First-principles data

- C-doped Σ7 (0001) twist grain boundary of hcp Ru, interstitial, 2.26 solute atoms per nm²: r2SCAN + Landauer transport (remark: this method missed its lab check on pure metals' clean boundaries; the solute changed the boundary's structure; may not be converged) RA_doped − RA_clean -0.044 fΩ m², ASR (area-specific resistance) 0.583 fΩ m², average probability of electron reflection 49.6 %, Landauer–Büttiker conductance per unit area 0.8505 ×10¹⁵ S/m²